First-principles data

Within DFT-PBEsol, NbZrCN (#123) is found to have a phonon-limited resistivity at 300 K of 17.6 μΩ cm.
Within DFT-r2SCAN, barium calcium silicide (BaCaSi₄) (#164) is found to have a phonon-limited resistivity at 300 K of 28.4 μΩ cm.
Zn3Al2 (I4/mmm) was studied in DFT-PBEsol, where its phonon-limited resistivity at 300 K equals 4.0 μΩ cm.
Within DFT-PBEsol, vanadium molybdenum nitride (VMo₂N₃) (#155) is found to have a phonon-limited resistivity at 300 K of 12.3 μΩ cm.
intermetallic Ag₃CuAu₂Sn₂ (#38) (at the lattice parameters of Ag₃CuNi₂Sn₂) was studied in DFT-r2SCAN, where its phonon-limited resistivity at 300 K equals 8.2 μΩ cm.
intermetallic SrAgCuZn (#160) was studied in DFT-PBEsol, where its phonon-limited resistivity at 300 K equals 10.8 μΩ cm.
Within DFT-PBEsol, barium ruthenium cobalt arsenide (BaRuCoAs₂) (#119) is found to have a phonon-limited resistivity at 300 K of 39.3 μΩ cm.
Within DFT-PBEsol, ZrHfCN (#25) is found to have a phonon-limited resistivity at 300 K of 31.6 μΩ cm.
Ti₄SiSn (#12) was studied in DFT-r2SCAN, where its phonon-limited resistivity at 300 K equals 57.0 μΩ cm.
Al₂Sc₆NO (#225) was studied in DFT-r2SCAN, where its phonon-limited resistivity at 300 K equals 27.6 μΩ cm.
Within DFT-r2SCAN, Au3Pt (I4/mmm) is found to have a phonon-limited resistivity at 300 K of 2.7 μΩ cm.
Within DFT-PBEsol, titanium molybdenum palladium germanide (Ti₂MoPd₃Ge₃) (#38) (remark: doubtful) is found to have a phonon-limited resistivity at 300 K of 269.6 μΩ cm.
Within DFT-r2SCAN, Ti₂Nb₂CN₂ (#44) is found to have a phonon-limited resistivity at 300 K of 48.3 μΩ cm.
tungsten molybdenum nitride (WMoN) (#10) was studied in DFT-r2SCAN, where its phonon-limited resistivity at 300 K equals 40.0 μΩ cm.
MoRu2Co (P4/mmm) was studied in DFT-PBEsol, where its phonon-limited resistivity at 300 K equals 12.5 μΩ cm.
LaIrAl6 (P4/mmm) was studied in DFT-r2SCAN, where its phonon-limited resistivity at 300 K equals 18.4 μΩ cm.